First-principles data

OH-terminated α-cristobalite SiO2(101) bearing 4.9 single Si–OH groups per square nanometer, C atom (in C6H16O4V; bonded to H, O and 2 C; one of 2 alike) of the adsorbed product of the step O-VO(OiPr)2* + H2O → O-V(OH)2(OiPr)2* (earlier: VO(OiPr)3 binds at O-H and loses OiPr as iPrOH), 0.61 nm⁻² coverage | PBEsol ΔSCF on r2SCAN+rVV10 geometries (remark: its lab check passed, but had no case like this; the product may have lower forms) | binding energy Eb of the carbon 1s level with respect to the vacuum level of the surface without adsorbates (calibrated to one measured line): 292.01 eV